Computed values

K2Pd3Te4 (Fmmm), Se substituting for Te, 1 in 16; r2SCAN; lattice parameter a 6.592 Å; lattice constant b 11.91 Å; c-axis lattice parameter 13.90 Å; average distance from the impurity site to the 3 nearest atoms 2.491 Å; volumetric strain based on volume per atom -0.897 %
Cs2BaI4 (C2/m), (100) surface, 13.4 Å film; PET-MAD-S 1.6 (machine-learned potential); surface energy σ 0.1 J m⁻²
InAl₂P₂As (I-4m2); HSE06; theoretical lowest direct bandgap 2.483 eV
stannite Cu2CdGeSe4 (I-42m), Ag substituting for Cd, 1 in 5; vdW-DF-C09 (remark: doubtful: it includes the strain energy of another functional's geometry); substitution energy E_sub 1.0 eV
LiNbO2 (P63/mmc); TM; theoretical largest E_g near the Fermi energy 2.072 eV; theoretical HOMO-LUMO gap 1.723 eV
Zr₂RuGa₃(10-10) surface (P6₃/mmc), 4.5-Å-thick slab; r2SCAN; DOS within ~0.2 eV of E_F 0.942 states/eV per atom
FeNiGa₂ (P4/mmm), Zn_Ga, substitution level 1/16; r2SCAN+rVV10; substitution energy E_sub 0.2 eV
Ga₃Al₃SbP₂As₃ (Cm); GFN1-xTB (tight binding); bulk modulus B 60 GPa
AgZnCdTlS₄ (I-4); MACE-MPA-0 (machine-learned potential); volume per atom 25 Å³ per atom
MoCr (Cmmm), (010) surface, 10.7 Å film; TASK; E_vac − E_F 4.2 eV
AuAgIn (I4mm), (110) surface, 9.0 Å film; LDA (remark: doubtful: it includes the strain energy of another functional's geometry); surface energy σ 1.0 J m⁻²
TiTa₄NbC₆ (Pmm2); optB88-vdW; DOS within ~0.4 eV of E_F 0.326 states/eV per atom
NaHgF₃ (R3c); r2SCAN (remark: doubtful: two programs disagree under PBEsol); theoretical bandgap energy 2.1 eV
Nb₃Rh₇(100) surface (C2/m), 20.6-Å-thick slab; HSE06; theoretical bandgap energy 0.0 eV
CaAg₂Zn₂ (I4/mmm); MS-B86bl; DOS within ~0.4 eV of E_F 0.417 states/eV per atom
CaMg₂Hf₉N₃ (P-3m1); PBEsol; DOS within ~0.4 eV of E_F 0.604 states/eV per atom; energy of mixing ΔE_mix (reference states: MgHf₃N and CaHf₃N, both in space group Pm-3m) 18.83 meV/atom